Calculated properties

According to r2SCAN+rVV10, Co(0001) with adsorbed TiBr4 and no other surface species or termination layer (associative (non-dissociative) adsorption at 1.19 nm⁻²) has a net Bader charge of the adsorbate of -0.64 e, a ΔWF on adsorption of -0.38 eV and an adsorbate magnetic moment, Hirshfeld spin analysis, magnitude of 0.62 Bohr magnetons.

At the PBE0-D3(BJ)//ωB97X-D3(BJ) level, the gas-phase dissociative ionization e⁻ + In(CH2Ph)Cl2 → InCl2⁺ + CH2Ph + 2 e⁻ (remark: not checked against measurements) shows a 0 K thermochemical threshold energy of 10.19 eV.

According to r2SCAN, monoclinic Hf0.5Zr0.5O2, space group P21/c, with Ti substituted on 6.25% of the cation sublattice (lattice-matched to the polar phase's (111) plane under 0% biaxial strain, own minimum-energy orientation, cation disorder from a single Hf15Zr15Ti2O64 SQS) (remark: not checked against measurements; the monoclinic phase is strongly distorted) has a min(apc, bpc, cpc) of 5.068 Å, a bpc (apc ≤ bpc ≤ cpc) of 5.174 Å and a longest pseudocubic lattice parameter of 5.409 Å.

According to PBEsol, wurtzite-type GaN ((0001) thin film under -2% biaxial strain) (remark: not checked against measurements) has a vL along c at constant D of 8.24 km s⁻¹.

According to RPBE, an interstitial copper atom (Cu_{i}) in Ni2Al3 (space group P-3m1) (remark: not checked against measurements) has a defect formation energy relative to the lowest-energy Cu site at the Ni-rich limit where a native defect becomes spontaneous of 0.00 eV, a defect formation energy relative to the lowest-energy Cu site at the Al-rich limit where a native defect becomes spontaneous of 0.75 eV and a formation energy above that of the most favorable Cu site, for chemical potentials at the middle of their allowed range of 0.30 eV.

According to r2SCAN+rVV10, one Ga atom on free-standing monolayer 1H-WS2 with a vacancy of one W and three of its S neighbours (cut from the upper face) (at its deepest site) has a z coordinate relative to the sheet's mid-plane of 0.14 Å, a Bader charge of Ga of 0.67 e, a Ga magnetic moment (Hirshfeld) of 0.04 Bohr magnetons, a total spin moment M_tot of 1 Bohr magnetons, a nearest-neighbor Ga–S distance of 2.32 Å and a nearest-neighbor Ga–W distance of 2.65 Å.

According to HSE06-D3//r2SCAN+rVV10, MeOH adsorbed on Ge(100)-(2×1), with one OH and one H on each dimer, and every OH on the same side of the row (associative (non-dissociative) adsorption at 0.78 nm⁻²) (remark: not checked against measurements) has an adsorption energy (negative if bound) of -0.75 eV.

According to harmonic transition-state theory on rev-vdW-DF2, the reaction Co(Me-amd)2* → Co(Me-amd)* + Me-amd* on Co/Si-terminated CoSi(100) (Me-amd: N,N'-dimethylacetamidinate) (remark: this method missed its lab check on barriers; the barrier may be far too high, as the path may not begin at the reactant's lowest pose; DFT didn't follow the whole path) has a log10 of the forward rate constant in s⁻¹ at 200 °C of -1.8, a log10 of the forward rate constant in s⁻¹ at 300 °C of 0.9, a log10 of the forward rate constant in s⁻¹ at 400 °C of 2.8, a log10 of the reverse rate constant in s⁻¹ at 300 °C, per site at unit coverages of -1.0 and a log10 of the reactive sticking coefficient at 300 °C of 0.0.

At the rev-vdW-DF2 level, iridium atom replacing tungsten in a free-standing 2H-WSe2 monolayer (remark: such values missed their lab check) shows a (0/-1) level relative to the valence band maximum of 1.14 eV, a (0/-1) level's depth below the conduction band minimum of 0.46 eV, a CTL (0/-1) w.r.t. vacuum of -4.17 eV, a (-1/-2) level relative to the valence band maximum of 2.16 eV, a (-1/-2) level's depth below the conduction band minimum of -0.56 eV and a CTL (-1/-2) w.r.t. vacuum of -3.15 eV.

According to r2SCAN, an extra K atom in amorphous silicon oxycarbide with 9% C and no H (charge +1, mean over cells' lowest sites) (remark: this method missed its lab check; the glass is a bond-switching model) has a nearest-neighbor distance of K of 2.78 Å.

At the r2SCAN level, substitutional sulfur (S_{C}) in carbon (C) (space group Fd-3m) (net charge: +1, unpaired electrons: 1) shows a sulfur–carbon distance for the 3 closest carbon neighbors of 1.68 Å, a harmonic sulfur–carbon stretch constant for the 3 closest carbon atoms of 18.2 eV/Å², a 4th shortest S–C interatomic distance of 1.82 Å and a k_stretch(S–C) for the 4th nearest C of 10.1 eV/Å².

At the r2SCAN level, crystalline silicon (Fd-3m) doped to 1.5×10²¹ cm⁻³ with substitutional carbon (3.12 atomic percent) (regularly spaced neutral dopants, constrained to the pristine r2SCAN cell) (remark: not checked against measurements) shows a calculated band gap change due to dopant-induced lattice strain alone of -0.063 eV.